Simulation summary

With DFT-r2SCAN, we obtain for KNaTeO3·3H2O [P31c] (remark: signs depend on the cell's orientation) a piezoelectric coefficient d$_{11}$ of 1.9 pC/N, a piezoelectric coefficient d$_{15}$ of 9.4 pC/N, a piezoelectric coefficient d$_{31}$ of -3.2 pC/N and a piezoelectric coefficient d$_{33}$ of 11.3 pC/N.
Calculations on Co5 Fe1 S8 [F$\bar{4}$3m] with r2SCAN+U and HSE06 (remark: signs depend on the cell's orientation) yield a piezoelectric coefficient d$_{14}$ of 3.6 pC/N.
Calculations on ordered SnSe$_{0.5}$S$_{0.5}$ [Pmn2$_{1}$] with r2SCAN+rVV10 and r2SCAN (remark: signs depend on the cell's orientation) yield a piezoelectric coefficient d$_{15}$ of -8.2 pC/N, a piezoelectric coefficient d$_{24}$ of -1.0 pC/N, a piezoelectric coefficient d$_{31}$ of 2.9 pC/N, a piezoelectric coefficient d$_{32}$ of 8.0 pC/N and a piezoelectric coefficient d$_{33}$ of -14.4 pC/N.
Calculations on As1 In3 Te4 Zn1 [P1] with r2SCAN+rVV10 and r2SCAN (remark: signs depend on the cell's orientation) yield a piezoelectric coefficient d$_{31}$ of 1.0 pC/N, a piezoelectric coefficient d$_{32}$ of -0.1 pC/N, a piezoelectric coefficient d$_{33}$ of -0.3 pC/N, a piezoelectric coefficient d$_{34}$ of -1.7 pC/N, a piezoelectric coefficient d$_{35}$ of 2.3 pC/N and a piezoelectric coefficient d$_{36}$ of 2.7 pC/N.
Calculations on Ga1 O5 Sc1 Sr2 [Ima2] with DFT-r2SCAN (remark: signs depend on the cell's orientation) yield a piezoelectric coefficient d$_{15}$ of -8.4 pC/N, a piezoelectric coefficient d$_{24}$ of -1.7 pC/N, a piezoelectric coefficient d$_{31}$ of -5.5 pC/N, a piezoelectric coefficient d$_{32}$ of -1.1 pC/N and a piezoelectric coefficient d$_{33}$ of 3.4 pC/N.
With r2SCAN+rVV10 and r2SCAN, we obtain for PtP2S6 [C2] (remark: signs depend on the cell's orientation) a piezoelectric coefficient d$_{34}$ of 1.2 pC/N and a piezoelectric coefficient d$_{36}$ of 0.1 pC/N.
With r2SCAN+U and HSE06, we obtain for stillwellite-(Ce) (CeSiBO$_{5}$) (remark: signs depend on the cell's orientation) a piezoelectric coefficient d$_{11}$ of 1.5 pC/N, a piezoelectric coefficient d$_{14}$ of 0.9 pC/N, a piezoelectric coefficient d$_{15}$ of -0.7 pC/N, a piezoelectric coefficient d$_{22}$ of -0.2 pC/N, a piezoelectric coefficient d$_{31}$ of -1.3 pC/N and a piezoelectric coefficient d$_{33}$ of 1.6 pC/N.
With r2SCAN+U and HSE06, we obtain for FeTiO3 [Cc] (remark: signs depend on the cell's orientation) a piezoelectric coefficient d$_{31}$ of -0.4 pC/N, a piezoelectric coefficient d$_{32}$ of 0.5 pC/N, a piezoelectric coefficient d$_{33}$ of 8.6 pC/N and a piezoelectric coefficient d$_{35}$ of 2.0 pC/N.
With r2SCAN+U and HSE06, we obtain for CuNiV4O12 [C2] (remark: signs depend on the cell's orientation) a piezoelectric coefficient d$_{34}$ of -1.4 pC/N and a piezoelectric coefficient d$_{36}$ of -4.9 pC/N.
With DFT-r2SCAN, we obtain for HgZn3S4 [Pmn21] (remark: signs depend on the cell's orientation) a piezoelectric coefficient d$_{15}$ of -7.2 pC/N, a piezoelectric coefficient d$_{24}$ of -7.2 pC/N, a piezoelectric coefficient d$_{31}$ of -2.3 pC/N, a piezoelectric coefficient d$_{32}$ of -2.4 pC/N and a piezoelectric coefficient d$_{33}$ of 3.7 pC/N.
With DFT-r2SCAN, we obtain for Mg1 P2 Si1 [Pna2$_{1}$] (remark: signs depend on the cell's orientation) a piezoelectric coefficient d$_{15}$ of -6.5 pC/N, a piezoelectric coefficient d$_{24}$ of -2.0 pC/N, a piezoelectric coefficient d$_{31}$ of -1.1 pC/N, a piezoelectric coefficient d$_{32}$ of -2.6 pC/N and a piezoelectric coefficient d$_{33}$ of 3.8 pC/N.
Calculations on Fe1 O3 Tm1 [P6$_{3}$cm] with r2SCAN+U and PBEsol+U (remark: signs depend on the cell's orientation) yield a piezoelectric coefficient d$_{15}$ of 0.7 pC/N, a piezoelectric coefficient d$_{31}$ of 0.2 pC/N and a piezoelectric coefficient d$_{33}$ of -0.5 pC/N.